Computed values

Compound & Case & Theory & Remark & Bond length d_Ga–Br in the product for the bond formed in the reaction [Å] \\
\hline
clean (010) face of beta-Ga$_2$O$_3$ & etch step *Ga + *OH + HBr(g) → *Ga-Br + H2O(g) (HBr turning OH into H2O; once the site has reacted with 1 HBr), 1.37 nm² cell & r2SCAN+rVV10 & the surface is metastable, as it has a lower form & 2.45 \\